Calculated properties

spinel MgSc2Se4, (111)-oriented surface
functional: r2SCAN meta-GGA
surface energy: 0.72 J/m²

Ag15BCd8Ge8Se32 (P1)
functional: HSEsol
magnetic moment: 0.00 μB per atom

B-Nb2O5
functional: HSE06 hybrid DFT
calculated band gap: 4.11 eV
observed: Nb2O5 (amorphous): band gap 3.4 eV

GeLi6Se8Si2Te2Zn (C2)
functional: HSE06 hybrid DFT
calculated least direct gap: 2.86 eV
calculated band gap with spin-orbit coupling: 2.61 eV

alpha-CuN2O6
functional: r2SCAN+U+rVV10
magnetic moment: 0.00 μB per atom

CaO5PtSi (Pbam), neutral oxygen vacancy, O-rich
functional: r2SCAN meta-GGA
formation energy: 2.45 eV

AlC2Hf3 (C2/m)
functional: r2SCAN meta-GGA
formation energy: -0.88 eV per atom

AgO12Pd7 (P2/m)
functional: r2SCAN+U
density: 7.60 g/cm³
energy above competing phases: 38 meV/atom

Br4CdPb (I4_1/a), (211)-oriented surface
functional: r2SCAN+rVV10
surface energy: 0.27 J/m²

F4H4HgO (P-3m1), (0001)-oriented surface
functional: band alignment in G0W0 (on r2SCAN's bands)
ionisation energy by G0W0: 14.40 eV
electron affinity by G0W0 at the most stable face: 9.57 eV

AlLa2Ni2 (Immm), (001)-oriented surface
functional: RPBE
adsorption energy of whole N2 in RPBE: -0.27 eV

Co2HfTa3 (Fmm2), (012)-oriented surface, spin-unpolarized
functional: r2SCAN meta-GGA
surface energy: 2.72 J/m²

BCoNi2 (Pnma), (121)-oriented surface
functional: r2SCAN meta-GGA
work function: 4.93 eV

AgMgPS4 (Pna2_1)
functional: HSE06 hybrid DFT
calculated least direct gap: 3.41 eV

OTi3 (P312), (11-23)-oriented surface
functional: r2SCAN meta-GGA
work function: 3.78 eV

Bi2Pd3Te2 (P3m1), (0001)-oriented surface, sites: 1
functional: RPA, on RPBE's structures
adsorption energy of O in the RPA: 1.28 eV